Simulation summary

Crystal, Symmetry, System, Method, Remark, Formation energy per atom [eV per atom], expt.
AuInSn, R-3m, -, r²SCAN, -, -0.19, -
potassium zirconate, Pnma, -, WC, doubtful: it includes the strain energy of another functional's geometry, -2.53, -
CuPt-ordered Ga₀.₅Al₀.₅As, -, -, PET-MAD-S 1.6 (machine-learned potential), -, -0.53, -
LiAg₂, P3̄m1, -, GGA-PBE, -, -0.13, -
α-AgF2, Pbca, "sheet, 1 layer", PET-MAD-S 1.6 (machine-learned potential), doubtful: it includes the strain energy of another functional's geometry, -1.19, -
KYAl8, C2/m, -, PET-OMat-S (machine-learned potential), -, -0.10, -
SrAg₂Au₃, Cmmm, -, GGA-PBEsol, -, -0.37, -
ZnCd3S3Se, Amm2, -, PBE+D3, -, -0.73, -
quartz (silica), P3₂21, -, GGA-PBE, doubtful: it includes the strain energy of another functional's geometry, -2.68, "formation enthalpy -911 kJ/mol (α quartz, 298.15 K)"
GeSiN₂O, Cm, -, GGA-PBE, doubtful: it includes the strain energy of another functional's geometry, -1.00, -
ordered HfNiSi₀.₂₅Ge₀.₇₅, P4̄3m, -, MACE-MPA-0 (machine-learned potential), -, -0.73, -
ordered Al₀.₂₅In₀.₅Ga₀.₂₅P₀.₂₅As₀.₇₅, Pm, -, RPBE+D3, doubtful: it includes the strain energy of another functional's geometry, -0.34, -
ordered InP₀.₅As₀.₅, Cm, -, PET-OMAD-S (machine-learned potential), -, -0.20, -
ordered Al₀.₂₅Ga₀.₇₅H₃, R3̄m, -, GGA-PBEsol, -, 0.15, -
In3AsSb2, I-4m2, -, GGA-PBEsol, -, -0.10, -
ordered Ba₀.₇₅Ca₀.₂₅FCl, I4mm, -, PET-MAD-S 1.6 (machine-learned potential), -, -3.61, -
WMo₂Se₆, Cm, "2D sheet, 1 layer thick", PBE+D3(BJ), -, -0.53, -
HfPtS₂Te₂, Pm, -, PBE+D3(BJ), -, -0.75, -
ordered In₀.₅Al₀.₅As, P3m1, -, MS2, doubtful: it includes the strain energy of another functional's geometry, -0.38, -
CoNi₃H₄, Pm3̄m, -, r²SCAN, doubtful: it includes the strain energy of another functional's geometry, 0.03, -
SnSSe, P3m1, -, PET-OMAD-S+D3(BJ) (machine-learned potential), -, -0.47, -
CsRb3Se6, Cm, -, GGA-PBE, -, -0.82, -
NaMnFeAs₂, Cmme, -, GGA-PBEsol, -, -0.24, -
NbSiAs, P4/nmm, -, GGA-PBEsol, -, -0.68, -